DFT results

With r2SCAN+rVV10, we obtain for a polar o-phase (Pca21) HfO2 (010) film with 6 layers of metal ions and vacuum on both sides (ε_biaxial = +1.5%, bare slab, polar axis ∥ [001]) (remark: not checked against measurements; it may have no barrier to the lower form; only metastable) a projection of the mid-slab polar displacement onto its bulk direction, normalized by the bulk magnitude of 113 %, a magnitude of the cation off-centring relative to the anions, parallel to the surface, at the centre of the film of 0.310 Å and an abs. OOP polar displacement, cations vs. anions, film center of 0.000 Å.
With r2SCAN+rVV10, we obtain for a polar o-phase (Pca21) ZrO2 (111) film with 8 layers of metal ions and vacuum on both sides (polarization along c, 1 F⁻ adsorbed on the positive surface and 1 O replaced by F on the negative surface per 46 Å² cell) (remark: not checked against measurements) a projection of the mid-slab polar displacement onto its bulk direction, normalized by the bulk magnitude of 103 %, a magnitude of the cation off-centring relative to the anions, parallel to the surface, at the centre of the film of 0.236 Å and an out-of-plane cation displacement relative to the anions at the slab centre (towards the positive face) of 0.181 Å.
Calculations on a free-standing (110) film of 8 cation layers cut from polar orthorhombic (Pca21) Hf0.5Zr0.5O2 (polar axis c, Hf and Zr in alternate planes, with 1 NH3 taken up on each face per 37 Å² cell) with r2SCAN+rVV10 (remark: not checked against measurements) yield a projection of the mid-slab polar displacement onto its bulk direction, normalized by the bulk magnitude of 91 %, a magnitude of the cation off-centring relative to the anions, parallel to the surface, at the centre of the film of 0.264 Å and an abs. OOP polar displacement, cations vs. anions, film center of 0.000 Å.